Task: estimate the r2SCAN+rVV10 result for a CuInP2S6-type CuAlP2S6 monolayer (lowest form kept from a search in a 2×1 cell, on the polar form's lattice, space group P1) (remark: not checked against measurements; only roughly relaxed, and may have returned to the polar or another known form).
Answer: energy relative to the polar phase 62 meV per 10-atom cell, magnitude of the vacuum-level difference across it 0.32 V and height difference h between the uppermost and lowermost atomic planes 3.36 Å